Calculated properties

Crystal; Space group; Case; Method; Remark; Result
BaPtPdIn2; P4/nmm; -; OFR2; doubtful: it includes the strain energy of another functional's geometry; formation energy -0.7 eV per atom
Ga1 Ir1 Zn1; #189; (10-10) surface, 20.5 Å thin film; DFT-PBEsol; -; density of states within about 0.2 eV of the Fermi level 0.404 states/eV per atom